With LDA, we obtain for MgSc2Ir [P4/mmm, #123] (+1% (110) biaxial strain) a mean atomic volume of 19.4 Å3/atom. Calculations on Ba3ZnSe4 [R-3c, #167] (ε_[0001] = +1.6%, uniaxial) with r²SCAN yield a mean atomic volume of 33.1 Å3/atom. Calculations on MgPtF6 [P-31c, #163] with SevenNet-0 (machine-learned potential) yield a bulk modulus B of 39 GPa. Calculations on AuInSTe [R3m, #160] with rSCAN yield a mean atomic volume of 29.4 Å3/atom.